[rev-vdW-DF2//r²SCAN+rVV10] amorphous SiO2 with 4.1 OH per nm², reaction [C2H3O2]* + MoO2Br2 → Br* + [C2H3O2]MoO2Br at a full inhibitor layer of acetic acid (bound by AcOH + OH* → C2H3O2* + H2O; 3.4 per nm²), 1.45 nm² cell (remark: not checked against measurements; a higher saddle may lie on the way; an unconfirmed saddle; one patch of a glass that a learned potential made; the slab has a lower form): transition-state energy relative to the separated reactants = 1.01 eV, activation barrier from the adsorbed state = 1.67 eV
[HSE06-D3(BJ)//r²SCAN+rVV10] amorphous Si3N4 with 4.3 NH2 and 4.3 NH per nm², reaction RuO4 → RuO4* (in which the surface's Si-N bond parts) at a full inhibitor layer of butanoic acid (bound by nPrCOOH + NH2* → C4H7O2* + NH3; 4.3 per nm²), less one molecule per cell,, 1.16 nm² cell (remark: not checked against measurements; from a constrained structure, not a true saddle; its edge-sharing tetrahedra may be unusually reactive; one patch of a glass that a learned potential made; other bonds change too; the slab has a lower form): transition-state energy relative to the separated reactants = 3.00 eV, increase in TS energy caused by the inhibitor, relative to the uninhibited surface, each at its best site = 2.45 eV
[optB88-vdW//r²SCAN+rVV10] bare ruthenium(0001), reaction HfCp2Cl2 → Hf(C5H5)2Cl* + Cl* (HfCp2Cl2 = dichlorobis(cyclopentadienyl)hafnium) at a full inhibitor layer of butanethiol (bound by BuSH → C4H9S* + ½ H2; 5.7 per nm²), 1.57 nm² of surface per supercell (remark: not checked against measurements; a surface atom is drawn up, over an unknown barrier; from a constrained structure, not a true saddle; the inhibitors move aside, over an unknown barrier): transition-state energy relative to the separated reactants = 4.83 eV, activation barrier from the adsorbed state = 5.54 eV, increase in TS energy caused by the inhibitor, relative to the uninhibited surface, each at its best site = 6.36 eV
[r²SCAN on r²SCAN+rVV10 geometries] organosilicate glass (SiCOH) with one methyl group to three Si (modelled as Si30C10O55H30), reaction Si-O + H2O → Si-OH + H-O of one molecule with one Si-O bond, at one 1.62 Å bond picked for a low transition state, with the attacked Si bonded to 4 O, and the leaving O to 2 Si at an angle of 122° to the bond (remark: barely checked against measurements; the glass is a bond-switching model; probably about 0.2 eV too low, to judge by coupled cluster on molecules): ΔE‡ (relative to the separated gas molecule and glass) = 0.69 eV, ETS − E(lowest state of the molecule beside the bond) = 0.97 eV
[rev-vdW-DF2//r²SCAN+rVV10] bare Mo(110), reaction Mo(C6H6)2 → C12H11Mo* + H* (by C-H scission) at a full inhibitor layer of acetic acid (bound by AcOH → C2H3O* + O* + ½ H2; 3.9 per nm²), less one molecule per cell,, 1.54 nm² cell (remark: not checked against measurements; a spectator ligand has slipped on or left its metal; a structure isn't fully relaxed; an unconfirmed saddle; the inhibitors move aside, over an unknown barrier): transition-state energy relative to the separated reactants = -0.86 eV, increase in TS energy caused by the inhibitor, relative to the uninhibited surface, each at its best site = 2.07 eV
[PBE0-D3(BJ) on r²SCAN+rVV10 geometries] hydrogenated amorphous silicon carbonitride (SiCN:H) with 21% H (modelled as Si46N32C26H28), reaction Si-C + NH3 → Si-NH2 + H-C of one molecule with one Si-C bond, at one 1.96 Å bond picked for a low transition state, with the attacked Si bonded to 1 H and 3 C, and the leaving C to 4 Si at angles of 87°, 99° and 117° to the bond (remark: barely checked against measurements; the glass is a bond-switching model; other bonds change too; this glass's gap and easiest reactions may be those of defects; probably about 0.2 eV too low, to judge by coupled cluster on molecules; the highest of 2 saddles): ΔE‡ (relative to the separated gas molecule and glass) = 0.19 eV, ETS − E(lowest state of the molecule beside the bond) = 0.54 eV
[optB88-vdW//r²SCAN+rVV10] bare tungsten(110), reaction AlEt3 → C6H14Al* + H* (by C-H scission; AlEt3 = triethylaluminium), 1.13 nm² of surface per supercell (remark: r2SCAN+rVV10 missed its lab check on barriers; a lower path may exist): transition-state energy relative to the separated reactants = -1.74 eV
[r²SCAN+rVV10] amorphous HfO2 with 6.7 OH per nm², reaction O-H* + Hf(NMe2)4 → O-Hf(NMe2)3* + HNMe2 (Hf(NMe2)4 = tetrakis(dimethylamido)hafnium) at a full inhibitor layer of (dimethylamino)trimethylsilane (bound by SiMe3(NMe2) + H* → SiC3H9* + C2H7N; 2.5 per nm²), less one molecule per cell,, 1.19 nm² cell (remark: not checked against measurements; from a constrained structure, not a true saddle; one patch of a glass that a learned potential made): transition-state energy relative to the separated reactants = -1.21 eV, increase in TS energy caused by the inhibitor, relative to the uninhibited surface, each at its best site = 0.85 eV
[PBE0-D3(BJ) on r²SCAN+rVV10 geometries] a-SiCN:H (39 at.% H, Si36N22C28H54), reaction Si-N + H2 → Si-H + H-N of one molecule with one Si-N bond, attack at Si bearing 1 N and 3 C, one 1.77 Å bond chosen as representative, leaving N attached to 3 Si with its other bonds 113° and 119° from it (remark: barely checked against measurements; the glass is a bond-switching model; probably about 0.2 eV too low, to judge by coupled cluster on molecules; the highest of 2 saddles): ΔE‡ (relative to the separated gas molecule and glass) = 2.57 eV, ETS − E(lowest state of the molecule beside the bond) = 2.69 eV
[optB88-vdW//r²SCAN+rVV10] a-Al2O3 with a surface OH coverage of 7.2 per nm², reaction O-H* + Zr(NMe2)4 → O-Zr(NMe2)3* + HNMe2 (Zr(NMe2)4 = tetrakis(dimethylamido)zirconium), 1.11 nm² of surface per supercell (remark: r2SCAN+rVV10 missed its lab check on barriers; crowded by its periodic images; one patch of a glass that a learned potential made; the slab has a lower form): transition-state energy relative to the separated reactants = -2.04 eV
[rev-vdW-DF2//r²SCAN+rVV10] bare (100) face of TiN, reaction Mo(PhEt)2 → Mo(PhEt)* + PhEt* (Mo(PhEt)2 = bis(ethylbenzene)molybdenum) at a full inhibitor layer of trimethoxy(propyl)silane (bound by Si(nPr)(OMe)3 → SiC5H13O2* + CH3O*; 1.7 per nm²), 1.78 nm² of surface per supercell (remark: not checked against measurements; from a constrained structure, not a true saddle): transition-state energy relative to the separated reactants = 4.35 eV, activation barrier from the adsorbed state = 4.84 eV, increase in TS energy caused by the inhibitor, relative to the uninhibited surface, each at its best site = 4.14 eV
[PBE0-D3(BJ) on r²SCAN+rVV10 geometries] silicon-rich hydrogenated amorphous silicon nitride (SiN:H) with 13% H (modelled as Si52N56H16), reaction Si-N + H2 → Si-H + H-N of one molecule with one Si-N bond, at one 1.79 Å bond picked for a low product, with the attacked Si bonded to 3 N and 1 Si, and the leaving N to 3 Si at angles of 111° and 128° to the bond (remark: barely checked against measurements; the glass is a bond-switching model; probably about 0.2 eV too low, to judge by coupled cluster on molecules): ΔE‡ (relative to the separated gas molecule and glass) = 1.73 eV, ETS − E(lowest state of the molecule beside the bond) = 1.66 eV